1. a free-standing (011) film of 8 cation layers cut from polar orthorhombic (Pca21) HfO2, polar axis c, with 3 × (O replaced by 2 F) on each face per 37 Å² cell: one-shot HSE06 on r2SCAN+rVV10 orbitals and geometries (remark: not checked against measurements; includes the effect of the field from its faces' net charge; rough, as the bare film leaves this phase) total-energy change per oxygen atom of the bare film replaced by 2 F, with uptake of HF and release of H2O (exothermic if negative) -1.524 eV
2. unsupported (001) nanosheet comprising 6 cationic layers of orthorhombic Pca21-Hf0.5Zr0.5O2, polar axis: c, cation order: alternating Hf/Zr planes, NH3 uptake per face: 2 per 26 Å² cell, face labels: by as-cut polarization: r2SCAN on r2SCAN+rVV10 geometries (remark: not checked against measurements; the film left that phase as it relaxed, and what it became depends on the search; rough, as the bare film leaves this phase) binding energy per adsorbed NH3 relative to the pristine film (negative for favorable binding) -0.791 eV